Simulation summary

amorphous In57Zn29Al14 oxide
functional: r2SCAN+rVV10
remark: a learned potential made the glass; this method failed its lab check; its conductivities tend to be low
Allen-Feldman thermal conductivity (100 K): 0.446 W/(m K)
Allen-Feldman thermal conductivity (150 K): 0.584 W/(m K)
Allen-Feldman thermal conductivity (200 K): 0.678 W/(m K)
Allen-Feldman thermal conductivity (250 K): 0.741 W/(m K)
Allen-Feldman thermal conductivity (400 K): 0.837 W/(m K)
Allen-Feldman thermal conductivity (500 K): 0.866 W/(m K)